Computed values

Mn2Ir4ZnGa [No. 123]
functional: DFT (r2SCAN)
formation energy: -0.41 eV/atom

SrSO4 [No. 141]
functional: DFT (PBE)
formation energy: -2.18 eV/atom
measured: SrSO4 (Pnma): formation enthalpy -1453.1 kJ/mol (298 K)